Computed values

Compound & Symmetry & System & Method & Remark & Result \\
\hline
amorphous GeS2 & - & reaction S-S + HBr → S-Br + H-S of one molecule with one S-S bond, at one 2.06 Å bond picked for a low transition state, with the attacked S bonded to 1 S and 1 Ge, and the leaving S to 2 S at an angle of 107° to the bond & PBE0-D3(BJ) on r2SCAN+rVV10 geometries & not checked against measurements; a learned potential made the glass & E(pre-reaction complex) − E(empty glass) − E(free molecule) -0.38 eV \\
OH-terminated amorphous SiO$_2$ (4.1 OH nm⁻²) & - & reaction (O)2Sn(NMe2)2* + H2O → (O)2Sn(NMe2)(OH)* + HNMe2 (co-reactant's ligand exchange; following O-H* + Sn(NMe2)4 → O-Sn(NMe2)3* + HNMe2 and then O-H* + O-Sn(NMe2)3* → (O)2Sn(NMe2)2* + HNMe2; the grafted Sn is bonded to two O of the surface), simulation box cross-sectional area: 1.45 nm2 & r2SCAN+rVV10 & one patch of a glass that a learned potential made & ΔZPE (adsorbed reactants → transition state) -0.07 eV; ΔZPE‡ relative to the separated reactants 0.06 eV; ΔZPE of adsorption prior to reaction 0.13 eV; zero-point vibrational energy (ZPVE) correction to the energy of reaction, from separated reactants to separated products 0.07 eV \\
hydroxylated monoclinic HfO2(001), with 7.6 bridging OH per nm² & - & surface O atom (bonded to H and 2 Hf, and to Zn of the adsorbate; 0.2 Å above the adsorbate-free surface's top heavy atom) beside the adsorbed product of the step O-H* + ZnEt2 → O-ZnEt* + C2H6, coverage 0.95 per nm² & r2SCAN on r2SCAN+rVV10 geometries & the product may have lower forms & ground-state partial charge on O from Bader analysis -1.33 e; atoms-in-molecules (AIM) charge on O with the core vacancy present and its charge counted -0.83 e \\
180° ferroelectric domain wall parallel to (010) in the polar orthorhombic (Pca2_1) phase of Hf$_{0.806}$Ce$_{0.194}$O$_2$ & - & wall type with unswitched tetragonal distortion and zero relative shift of the polar layers, one random distribution of the cations, 216 sites in the model & LDA on r2SCAN+rVV10 geometries & not checked against measurements; a layer may have turned towards the monoclinic phase; the walls aren't all flat & γ$_{DW}$ 169 mJ/m² \\
monoclinic B$_4$C & Cm & interstitial manganese (Mn$_{i}$) & DD-RSH-CAM & a lower state may be missing; a charge may not be stable; this method missed its lab check & lowest charge state that is stable -2 e \\
clean β-Ga$_2$O$_3$(010) & - & reaction TiCl4 → TiCl3* + Cl* (dissociative adsorption), slab model with a 1.37 nm² lateral cell & ωB97M-V//r2SCAN+rVV10 & not checked against measurements; other bonds change too & reaction energy relative to the separated reactants -4.04 eV \\
Al(CH$_3$)$_3$* on N(CH$_3$)$_2$-precovered Mo(321), 3.6 N(CH$_3$)$_2$ nm⁻² & - & slab area 1.11 × 10⁻¹⁴ cm² per cell & rev-vdW-DF2 & a rough estimate, and no saddle & ΔE$_{pen}$ of the molecule through the layer, relative to the free gas-phase molecule 0.54 eV \\
reaction ScCp2Cl* → Sc(cyclo[CCHCHCHCH])CpCl* + H* on Al/Sc-terminated Al3Sc(111) precovered with 15.3 Al per nm² & - & slab area 2.03 × 10⁻¹⁴ cm² per cell & harmonic transition-state theory on r2SCAN+rVV10//rev-vdW-DF2 & the same calculation in rev-vdW-DF2 missed its lab check on clean surfaces' barriers; the surface itself rearranges; may be too fast, as any rise to the separated fragments isn't counted & base-10 logarithm of the reactive sticking coefficient at 300 °C -2.4 \\